Computed values

- cubic sodium metaniobate: PBE (remark: doubtful) hole effective mass (harmonic mean over directions) 1.651 m_e
- copper scandium gallium oxide Cu2ScGaO4 in P-3m1: PBEsol (remark: doubtful) hole effective mass (harmonic mean over directions) 1.322 m_e
- AlB5P6 in Amm2: r2SCAN+D3(BJ) (remark: doubtful) hole effective mass (harmonic mean over directions) 0.559 m_e
- ZnY2Se4 in I-42m: PBE hole effective mass (harmonic mean over directions) 0.919 m_e
- cadmium mercury chloride CdHgCl4 in C2/m: PBE hole effective mass (harmonic mean over directions) 1.271 m_e
- lead tin hafnium oxide PbSnHf2O6 in P4/mmm: revTPSS hole effective mass (harmonic mean over directions) 0.420 m_e
- Ge2O6SnZr in P4/mmm: PBEsol (remark: doubtful) hole effective mass (harmonic mean over directions) 1.502 m_e
- yttrium indium gallium oxide Y2InGaO6 in P-6m2, +1.2% [11-20]/[0001] shear strain: PBE hole effective mass (harmonic mean over directions) 1.224 m_e, strain energy per atom 0.470 meV per atom, stress in shear 0.922 GPa
- yttrium bismuth vanadium oxide YBiV2O8 in I-4: RPBE hole effective mass (harmonic mean over directions) 1.550 m_e
- tin tungsten oxide SnWO5 in Cm, external pressure of 10 GPa: PBEsol (remark: doubtful) hole effective mass (harmonic mean over directions) 5.006 m_e
- lead zirconium titanium oxide Pb3ZrTi2O9 in Cmmm, external pressure of 2 GPa: PBE (remark: doubtful) hole effective mass (harmonic mean over directions) 0.482 m_e
- Cu2InGaO4 in P-3m1: rSCAN (remark: doubtful) hole effective mass (harmonic mean over directions) 3.123 m_e
- HfO8SiSnTi in I-4m2: r2SCAN hole effective mass (harmonic mean over directions) 1.509 m_e
- Al4SbAs3 in P-43m: PBEsol+D3(BJ)+SOC hole effective mass (harmonic mean over directions) 0.178 m_e
- Sc2Ga2AlN5 in C2/m: mBJ hole effective mass (harmonic mean over directions) 0.701 m_e
- W3MoSe8 in Pmm2: PBE+D3(BJ) hole effective mass (harmonic mean over directions) 0.858 m_e
- BaSrTi2O6 in Fm-3m: PBE (remark: doubtful) hole effective mass (harmonic mean over directions) 1.105 m_e
- scandium indium nitride Sc6InN7 in R-3m, +2.25% [11-20] uniaxial strain: PBE (remark: doubtful: the gap is so narrow that the bands may be inverted) hole effective mass (harmonic mean over directions) 0.399 m_e
- wurtzite magnesium telluride in P63mc, +0.75% equibiaxial strain in (0001): PBE hole effective mass (harmonic mean over directions) 0.407 m_e, strain energy per atom 0.671 meV per atom, mean in-plane stress σ∥ (positive = tensile) 0.434 GPa
- CsAg3O2 in P-3m1: PBE hole effective mass (harmonic mean over directions) 0.769 m_e, C11 26.52 GPa, C12 14.46 GPa, C13 5.31 GPa, C33 11.80 GPa
- BaO2 in Pnma, at 4.5 GPa: r2SCAN (remark: doubtful) hole effective mass (harmonic mean over directions) 2.397 m_e
- GeO2 in Cc, +1.5% biaxial strain in the (001) plane, other dimensions held: LDA (remark: doubtful) hole effective mass (harmonic mean over directions) 5.021 m_e
- selenium(I) bromide in Aea2, external pressure of 6 GPa: r2SCAN hole effective mass (harmonic mean over directions) 0.522 m_e
- GeN8Si5 in Pm, +2.4% equibiaxial strain in (010): PBEsol (remark: doubtful) hole effective mass (harmonic mean over directions) 5.292 m_e, strain energy per atom 18.90 meV per atom
- scandium aluminum oxide Sc3AlO6 in R3: BLYP (remark: doubtful) hole effective mass (harmonic mean over directions) 1.374 m_e
- Br4Cd2F2Zn in Pmmm: LDA hole effective mass (harmonic mean over directions) 1.011 m_e, ΔE relative to the I4/mmm configuration -16.62 meV per atom
- tristrontium tungstate in R-3: WC (remark: doubtful) hole effective mass (harmonic mean over directions) 3.422 m_e
- ferroelectric orthorhombic hafnium(IV) oxide, +1% equibiaxial strain in (001): PBE hole effective mass (harmonic mean over directions) 1.905 m_e, mean in-plane stress σ∥ (positive = tensile) 4.058 GPa
- GeMg2O6Sn in Cc, under biaxial strain of +1.5% in the (100) plane, other dimensions fixed: r2SCAN hole effective mass (harmonic mean over directions) 5.235 m_e, strain energy per atom 2.899 meV per atom, mean in-plane stress σ∥ (positive = tensile) 2.763 GPa
- Cd2SSe in I212121, +1% equibiaxial strain in (001): PBEsol hole effective mass (harmonic mean over directions) 0.198 m_e, strain energy per atom 0.621 meV per atom, mean in-plane stress σ∥ (positive = tensile) 0.437 GPa
- strontium lead tin oxide SrPbSn2O6 in P4/mmm: r2SCAN (remark: doubtful) hole effective mass (harmonic mean over directions) 1.367 m_e
- scandium indium gallium oxide ScInGa2O6 in R3, under biaxial strain of +2.4% in the (0001) plane, other dimensions fixed: PBEsol (remark: doubtful) hole effective mass (harmonic mean over directions) 2.466 m_e, strain energy per atom 16.83 meV per atom